Calculated properties

* monoclinic Y2Zr4Zn3N3 (yttrium zirconium zinc nitride) (C2/c, monoclinic): DFT (r2SCAN) nearest neighbours (Zr–N) 2.22 Å, nearest neighbours (Y–N) 2.48 Å, nearest neighbours (Zn–Zn) 2.86 Å
* tetragonal Zr2As3Se (P4mm, tetragonal): DFT (r2SCAN) nearest neighbours (As–As) 2.69 Å, nearest neighbours (Zr–As) 2.84 Å, nearest neighbours (Zr–Se) 2.84 Å
* monoclinic SrLa2Br8 (strontium lanthanum bromide) (C2/m, monoclinic): r²SCAN+rVV10 nearest neighbours (La–Br) 2.96 Å, nearest neighbours (Sr–Br) 2.99 Å
* hexagonal LaIn3 intermetallic (P6_3/mmc, hexagonal): DFT (r2SCAN) nearest neighbours (In–In) 3.13 Å, nearest neighbours (La–In) 3.31 Å
* SrAg6Sb2 (P4/mmm): DFT (r2SCAN) nearest neighbours (Ag–Sb) 2.80 Å, nearest neighbours (Ag–Ag) 2.85 Å, nearest neighbours (Sr–Sb) 3.57 Å
* trigonal HfPdPt intermetallic (P-3m1, trigonal): DFT (r2SCAN) nearest neighbours (Hf–Pt) 2.67 Å, nearest neighbours (Pd–Pd) 2.75 Å
* cubic YMgCuAg intermetallic (F-43m, cubic): DFT (r2SCAN) nearest neighbours (Mg–Cu) 2.95 Å, nearest neighbours (Y–Ag) 2.95 Å
* LaBrCl (Cmcm): r²SCAN+rVV10 nearest neighbours (La–Cl) 3.01 Å, nearest neighbours (La–Br) 3.13 Å
* rhombohedral PbGe2I6 (R-3m, rhombohedral): r²SCAN+rVV10 nearest neighbours (Ge–I) 3.02 Å, nearest neighbours (Pb–I) 3.21 Å
* tetragonal La2AuZn3Ge4 (lanthanum gold zinc germanide) (P-4m2, tetragonal): DFT (r2SCAN) nearest neighbours (Zn–Ge) 2.43 Å, nearest neighbours (Au–Ge) 2.63 Å, nearest neighbours (La–Ge) 3.33 Å
* orthorhombic CsCaGaS3 (cesium calcium gallium sulfide) (Cmcm, orthorhombic): r²SCAN+rVV10 nearest neighbours (Ga–S) 2.22 Å, nearest neighbours (Ca–S) 2.81 Å, nearest neighbours (Cs–S) 3.53 Å
* Y6AuZn5 (Cmmm): DFT (r2SCAN) nearest neighbours (Y–Zn) 3.03 Å, nearest neighbours (Y–Au) 3.09 Å
* NaGaF4 (Pbcn): DFT (r2SCAN) nearest neighbours (Ga–F) 1.82 Å, nearest neighbours (Na–F) 2.20 Å
* tetragonal LaAg3Au intermetallic (I4mm, tetragonal): DFT (r2SCAN) nearest neighbours (Ag–Au) 2.76 Å, nearest neighbours (Ag–Ag) 2.78 Å, nearest neighbours (La–Au) 3.15 Å
* tetragonal Ca3Mg2Al intermetallic (P4/mmm, tetragonal): DFT (r2SCAN) nearest neighbours (Ca–Al) 3.25 Å, nearest neighbours (Ca–Mg) 3.42 Å
* cubic Sc4CoAg intermetallic (F-43m, cubic): DFT (r2SCAN) nearest neighbours (Sc–Co) 2.55 Å, nearest neighbours (Ag–Ag) 2.90 Å, nearest neighbours (Sc–Ag) 2.95 Å
* tetragonal Cr4Ni15Zn intermetallic (P4/mmm, tetragonal): DFT (r2SCAN) nearest neighbours (Cr–Ni) 2.48 Å, nearest neighbours (Ni–Zn) 2.49 Å
* BaIn2Ge2 (Pnma): DFT (r2SCAN) nearest neighbours (In–Ge) 2.67 Å, nearest neighbours (Ba–Ge) 3.52 Å
* monoclinic Ba2Ga2Sn3 intermetallic (C2/m, monoclinic): DFT (r2SCAN) nearest neighbours (Ga–Ga) 2.55 Å, nearest neighbours (Ga–Sn) 2.77 Å, nearest neighbours (Ba–Ga) 3.50 Å
* BaNi5P3 (Cmcm): DFT (r2SCAN) nearest neighbours (Ni–P) 2.22 Å, nearest neighbours (Ba–P) 3.18 Å
* tetragonal Y2NbPt9 intermetallic (P4/mmm, tetragonal): DFT (r2SCAN) nearest neighbours (Nb–Pt) 2.76 Å, nearest neighbours (Pt–Pt) 2.76 Å, nearest neighbours (Y–Pt) 2.87 Å
* monoclinic Ba2Sr3Sb4 (barium strontium antimonide) (P2_1/c, monoclinic): r²SCAN+rVV10 nearest neighbours (Sb–Sb) 2.90 Å, nearest neighbours (Sr–Sb) 3.24 Å, nearest neighbours (Ba–Sb) 3.44 Å
* monoclinic Ni3S (nickel sulfide) (C2, monoclinic): DFT (r2SCAN) nearest neighbours (Ni–S) 2.15 Å
* monoclinic LiScGe2O6 (P2_1/c, monoclinic): DFT (r2SCAN) nearest neighbours (Ge–O) 1.72 Å, nearest neighbours (Sc–O) 1.99 Å, nearest neighbours (Li–O) 2.02 Å
* tetragonal Sc2AuGe2 (scandium gold germanide) (P4/mbm, tetragonal): DFT (r2SCAN) nearest neighbours (Ge–Ge) 2.49 Å, nearest neighbours (Au–Ge) 2.65 Å, nearest neighbours (Sc–Ge) 2.76 Å
* Zr5Ru4Al (P4/mmm): DFT (r2SCAN) nearest neighbours (Zr–Ru) 2.81 Å, nearest neighbours (Zr–Al) 2.96 Å
* triclinic SeF (P1, triclinic): r²SCAN+rVV10 nearest neighbours (Se–F) 1.72 Å, nearest neighbours (Se–Se) 2.33 Å
* trigonal PbUNbO6 (lead uranium niobium oxide) (P-31c, trigonal): r²SCAN+U nearest neighbours (Nb–O) 2.00 Å, nearest neighbours (U–O) 2.15 Å, nearest neighbours (Pb–O) 2.58 Å
* monoclinic Cu3Ag2Au2 intermetallic (C2/m, monoclinic): DFT (r2SCAN) nearest neighbours (Cu–Au) 2.60 Å, nearest neighbours (Cu–Ag) 2.74 Å
* FrTiSe2 (C2/c): r²SCAN+rVV10 nearest neighbours (Ti–Se) 2.46 Å, nearest neighbours (Fr–Se) 3.80 Å
* ScZr (Pmmn): DFT (r2SCAN) nearest neighbours (Zr–Zr) 3.16 Å, nearest neighbours (Sc–Zr) 3.17 Å
* monoclinic SrPtAuBi2 intermetallic (P2_1/m, monoclinic): r²SCAN+rVV10 nearest neighbours (Au–Bi) 2.76 Å, nearest neighbours (Pt–Bi) 2.78 Å, nearest neighbours (Sr–Pt) 3.17 Å